Computed values

## MgY2Ag [Fm-3m], neutral Ag interstitial, 32-atom cell, from the pure elements
HSE06 results
remark: doubtful: it includes the strain energy of another functional's geometry
formation energy: 1.10 eV

## HfZrS4, neutral Hf vacancy in a sheet, 24-atom cell, from the pure elements
HSE06 results
remark: doubtful: it includes the strain energy of another functional's geometry
formation energy: 7.97 eV

## Ga4Al4As7Sb [Cm], neutral vacant As site (site 3 of 7), 32-atom cell, from the pure elements
SCAN+rVV10 results
remark: doubtful: it includes the strain energy of another functional's geometry
formation energy: 4.00 eV

## MgHf4S8 [C2/m], neutral Hf vacancy (site 2 of 2), 26-atom cell, from the pure elements
r2SCAN+SOC results
formation energy: 3.05 eV

## Ta2TiSi3C6 [P3m1], neutral Ti-on-Ta antisite (site 1 of 2), 36-atom cell, from the pure elements
r2SCAN+D3(BJ) results
formation energy: -0.69 eV

## Ba2RuAlO6 [Fm-3m], neutral vacant Ba site, 30-atom cell, from the pure elements
r2SCAN results
remark: not the ground state; doubtful: two programs disagree under PBEsol
formation energy: 8.71 eV

## Ir2Pt6GeSi7 [Pm], neutral vacant Pt site (site 3 of 6), 32-atom cell, from the pure elements
LDA results
remark: doubtful: it includes the strain energy of another functional's geometry
formation energy: 1.90 eV

## Sr2Au4InSi3 [P-4m2], neutral vacant Au site (site 1 of 3), 30-atom cell, from the pure elements
PET-OMat-S (machine-learned potential) results
formation energy: 1.11 eV